Compound	Space group	Functional	Result
Tl3KBr6	P21/c	r²SCAN+rVV10	ΔEf -1.01 eV atom⁻¹
Ni9YSi3	C2/m	r2SCAN	zz component of the Y electric-field-gradient tensor in its principal axis system -1.86 ×10²¹ V/m²; asymmetry parameter of the electric field gradient at Y 0.32
SrSb2S4	P21/c	r²SCAN+rVV10	electron density-of-states effective mass 2.9 m_0; Nc at 300 K 1.2e+20 cm⁻³; energy offset of the second conduction band from the first 0.00 eV; hole mass 2.0 m_0; hole DOS effective mass 3.2 m_0; effective DOS Nv (T = 300 K) 1.4e+20 cm⁻³
Ba4AsP2	I-42d	r²SCAN+rVV10	N(EF) 1.01 per eV per atom